Formula; Symmetry; System; Method; Remark; Result
amorphous mixed oxide of indium, gallium and zinc in the atomic proportions 4:1:1; -; "11 O atoms (those within 4 Å of the defect) at an O vacancy (charge +2; the missing O was bonded to 4 In; nearest metals In at 2.2 Å, In at 2.4 Å, In at 2.5 Å, In at 2.7 Å and In at 3.6 Å)"; DFT (r2SCAN); "not checked against measurements; a learned potential made the glass; without the cell's charged background, about 0.2 eV higher per unit of positive charge"; mean initial-state chemical shift in O 1s binding energy with respect to the same sites in the defect-free host 0.31 eV
the reaction Al(CH3)3* → Al(CH3)2* + CH3* on Al-terminated RuAl(100) precovered with 1.2 (EtCp) per nm²; -; 1.61 nm² cell; rev-vdW-DF2; "this method missed its lab check on clean surfaces' barriers; the barrier may be too high, as the path starts above the reactants' lowest state; the saddle has no imaginary mode on a rigid slab; the layer rearranges into a higher form than its reference, and a lower one may exist; the search may have missed a lower arrangement of the layer; the clean surface's cell may differ in width"; ΔEa,app (covered − clean), with gas-phase reference states -0.40 eV
low-k OSG Si-C scission by 2 HF (aqueous, cluster model Si(OH)2F-CH3); -; associative route in 1 M pre-associated etchant with 3 extra explicit solvent waters; ωB97M-V/SMD//B3LYP-D4; this method missed its lab check; "ΔEel(separated reactants → reactant complex) -36.6 kJ mol⁻¹; electronic energy change from the separated reactants to the first transition state (forming the Si-F bond) -14.0 kJ mol⁻¹; first-intermediate (adduct) electronic energy relative to the free reactants -28.8 kJ mol⁻¹; electronic energy of the second transition state relative to the separated reactants (Si-F forms and 2 H transfers) 27.6 kJ/mol; E_elec rel. to isolated reactants (2nd intermediate, adduct) -46.0 kJ mol⁻¹; Eel(TS3, Si–C breaking and H transfer) − Eel(separated reactants) 79.8 kJ mol⁻¹"
atomic Cl adsorbed on Si-terminated MnP-type RhSi(011) (axes b < a < c) precovered with 4.4 PF3 per nm²; -; 1.58 nm² cell; rev-vdW-DF2; -; closest Cl(ads)–Si(surf) contact 2.10 Å
the gas-phase protolysis RhF6 + HN(CH3)2 → Rh(N(CH3)2)F5 + HF; -; -; r2SCAN-D4//ωB97X-D3(BJ); "the same calculation in ωB97M-V missed its lab check on transition metals' reaction enthalpies; spin-contaminated"; molar reaction enthalpy ΔrH at T = 298 K -216.0 kJ mol⁻¹
α-quartz SiO2; -; P_{Si}-Sn_{Si}, total magnetic moment 1 μB for q = 0 and 0 μB for q = -1, metastable configuration at q = -1; HISS; such barriers missed their lab check, and real ones can be far lower; "classical activation energy for electron capture at charge 0, from the CC diagram 0.27 eV; nonradiative electron capture barrier in the Marcus approximation, charge state 0 before capture 0.23 eV"
4H-SiC; -; Ti_{Si}-C_{i}, 4H polytype, charge -1, spin 1/2, on the quasi-cubic site of Si, about Cs symmetry, nucleus: Si with 4 C at 1.80 to 1.90 Å, 2.62 Å from the atom with the most spin, mean of 2 alike; PBEsol on HSE06 geometries; the isotropic part lacks core polarization; "Si-29 contact hyperfine constant -130 MHz; silicon-29 dipolar hyperfine coupling constant (A∥ − A_iso)/2 -8.54 MHz"
elementary step SiH2Cl2* → SiHCl2* + H* on the Cl-precovered (6.3 per nm²) Si-terminated PtSi(011) surface, axes b < a < c; -; lateral cell area: 1.58 nm²; rev-vdW-DF2; "this method missed its lab check on clean surfaces' barriers; the surface itself rearranges"; "activation energy from the adsorbed reactant 0.95 eV; activation barrier for the back reaction starting from separately adsorbed products 0.85 eV; Ea,app (from the gas-phase reactant) 0.67 eV"
clean β-Ga2O3(010) slab; -; "F atom (in F5W; bonded to W, and to Ga of the surface; F-W 2.28 Å, F-surface Ga 1.84 Å) of reacted WF6 (split into F5W (on Ga and O) and F (on Ga)), θ = 0.73 nm⁻²"; PBEsol ΔSCF on r2SCAN+rVV10 geometries; "its lab check passed, but had no case like this; the surface is metastable, as it has a lower form; other products may be lower"; EB(F 1s) (adsorbate-free surface E_vac = 0, calibrated to one experimental line) 690.84 eV
pristine W(110); -; "surface W atom (bonded to 10 W, and to 2 C of the adsorbate; 0.2 Å above the adsorbate-free surface's top heavy atom) beside intact adsorbed HfCp(NMe2)3, θ = 0.88 nm⁻²"; r2SCAN+rVV10; partly dissociated, with a bond stretched by over 18%; "W-W bond length (min) 2.68 Å; d_max(W–W) 3.26 Å; shortest W–C bond length to the adsorbate 2.47 Å; largest W(surface)–C(adsorbate) bond distance 2.55 Å"
hexagonal Ti; P63/mmc, No. 194; free-standing wire, 1.16 nm across and running along [2-1-10],, 18-atom repeat unit, axial transport at 300 K; PBEsol on rescaled r2SCAN geometries; "not checked against measurements; partly reconstructed from the ideal cut; a lower magnetic state may have been missed; another spin state competes"; "ballistic Landauer conductance at μ − EF = -0.2 eV 8.52 G₀; ballistic Landauer conductance at μ − EF = -0.1 eV 9.06 G₀; ballistic Landauer conductance at μ − EF = +0.1 eV 8.45 G₀; ballistic Landauer conductance at μ − EF = +0.2 eV 6.93 G₀"
zinc-blende InP; F-43m; interstitial As, neutral, 1 unpaired electron, 1e20 defects/cm³; r2SCAN + T-matrix and Boltzmann transport; "this method missed its lab check; leaves out scattering by the defect's spin or reorientation; its structure depends on the supercell's size"; "κ_lat at 300 K with boundary scattering (L = 20 nm) 3.26 W/(m K); κ_lat at 300 K with boundary scattering (L = 100 nm) 6.11 W/(m K); κ_lat at 300 K with boundary scattering (L = 1000 nm) 9.74 W/(m K)"
gas-phase abstraction Cu(P(CH3)3)(acac) + Cl → Cu(CH3C(O)CHC(CH2)O)(P(CH3)3) + HCl; -; acac: acetylacetonate; PBE0-D3(BJ)//ωB97X-D3(BJ); the same calculation in ωB97M-V missed its lab check on transition metals' reaction enthalpies; molar reaction enthalpy ΔrH at T = 298 K -42.9 kJ mol⁻¹
amorphous gallium-zinc oxide (2:1 Ga:Zn); -; "O atom (bonded to 2 Ga and 1 Zn; 3.64 Å from the defect) at an O vacancy holding one H (charge +1; as H on metal; the missing O was bonded to 2 Ga and 1 Zn; nearest metals Ga at 1.8 Å, Zn at 2.1 Å, Ga at 2.7 Å, Ga at 3.6 Å and Ga at 3.6 Å)"; LAK on r2SCAN geometries; "such values missed their lab check; a learned potential made the glass"; nuclear quadrupole coupling constant C_Q of ¹⁷O 5.63 MHz
an In dangling bond (backed by two P and one O) with added Cl near the interface of HfO2 on In-terminated InP(001); -; 1.0 Å into the InP from interface 2, the lower cation-terminated (001) face of InP against HfO2; hybrid DFT (HSE06); "one site in one model; the passivant also bonds to other atoms"; "net spin moment, q = 0 0.00 Bohr magnetons; distance from the Cl atom to its nearest bonded neighbor, In, in the 0 charge state 2.857 Å; q_IAO(Cl), charge state 0 -0.40 e"
reaction 5 MoH2Cp2(g) + 3/2 Si2Cl6(g) + 29/2 H2(g) → Mo5Si3(s) + 5 CpH(g) + 25/2 C2H4(g) + 9 HCl(g); -; -; optB88-vdW//rev-vdW-DF2; this method missed its lab check, putting depositions too far uphill; "ΔEel for the reaction 4.28 eV; Gibbs reaction energy at 200 °C, all gases at 1 bar each -0.39 eV; Gibbs reaction energy at 300 °C, all gases at 1 bar each -1.73 eV; Gibbs reaction energy at 400 °C, all gases at 1 bar each -2.99 eV"